Simulation summary

According to r2SCAN, a (0001)-oriented WCoAl surface in P3<sub>1</sub>12 (10.7 Å thick film) has a workfunction of 4.59 eV.

At the PBE+D3(BJ) level, a sheet of NbWSe<sub>4</sub> in Pmn2<sub>1</sub> (2 monolayers) shows a workfunction of 5.43 eV.

According to PBEsol, a (001)-oriented Zr<sub>3</sub>CN<sub>2</sub> surface in Immm (9.9 Å thick film) has a workfunction of 2.64 eV.

According to PBE, a (11-20)-oriented LaScH<sub>4</sub> surface in R-3m (7.3 Å thick film) has a workfunction of 1.87 eV.

At the r2SCAN level, a (11-20)-oriented HfNb<sub>2</sub>VC<sub>4</sub> surface in R3m (4.7 Å thick film) shows a workfunction of 3.86 eV.

At the PBEsol level, a (11-20)-oriented CuCrS<sub>2</sub> surface in R3m (5.2 Å thick film) shows a workfunction of 4.99 eV.

At the PBEsol level, the (001) surface of Ta2WSi6 in C222 (6.5 Å film) shows a workfunction of 4.14 eV.

According to RPBE, a (010)-oriented PtPdSi<sub>2</sub> surface in Pmc2<sub>1</sub> (18.0 Å thick film) has a workfunction of 4.45 eV.

According to LDA, a (100)-oriented InCu<sub>3</sub>O<sub>2</sub> surface in P2 (9.1 Å thick film) has a workfunction of 4.26 eV.

According to PW91, a (111) film of Mo (film thickness ~13 Å) has a workfunction of 4.02 eV.

At the PBE level, a (11-20)-oriented PtNiAl<sub>3</sub> surface in P3m1 (4.1 Å thick film) shows a workfunction of 4.71 eV.

At the r2SCAN level, a (001)-oriented RhCo surface in C2/m (7.9 Å thick film) shows a workfunction of 4.64 eV.

At the vdW-DF-cx level, the (0001) surface of C40 TaSi2 in P6222 (13.1 Å film) shows a workfunction of 4.34 eV. Experiment gives TaSi2 (P6222) a work function of 4.71 eV (298 K).

According to r2SCAN, P substituting for S (site 1 of 3) in a sheet of HfZrS3Se (16.7% P) has a workfunction of 6.45 eV.

According to LDA, the (110) surface of PtNiSi2 in P4mm (9.2 Å film) has a workfunction of 5.08 eV.

According to PBE, a sheet of CoNiBr<sub>4</sub> in C2/m (2 monolayers) has a workfunction of 5.58 eV.

At the PBE level, a (111)-oriented NiCu<sub>2</sub> surface in Fm-3m (15.9 Å thick film) shows a workfunction of 5.00 eV.

According to PBE, the (311) surface of Rh in Fm-3m (3.4 Å film) has a workfunction of 4.41 eV. In experiments on Rh (fcc, Fm-3m), the work function is 4.75 eV (polycrystal).

According to PBEsol, a (100)-oriented TiNiSi<sub>2</sub> surface in Pmmn (3.8 Å thick film) has a workfunction of 4.72 eV.

According to r²SCAN+rVV10, a (100) film of Co<sub>4</sub>Pd<sub>3</sub> (~10 Å slab cut parallel to {211} of the cubic parent structure, with Pt occupying the outermost Pd sites) has a workfunction of 5.21 eV.

According to PBE, the I<sub>Se</sub> defect in a sheet of GePtS<sub>2</sub>Se<sub>2</sub> (substitution level 1/12) (remark: doubtful) has a workfunction of 4.73 eV.

According to r2SCAN, a (111) film of TiH2 (about 8 Å thick) has a workfunction of 4.09 eV.

According to LDA, a (110)-oriented TiGeSi surface in F222 (4.2 Å thick film) has a workfunction of 4.00 eV.

According to r²SCAN+rVV10, a sheet of GaAlO<sub>3</sub> in R3m (3 monolayers) (remark: doubtful) has a workfunction of 3.94 eV.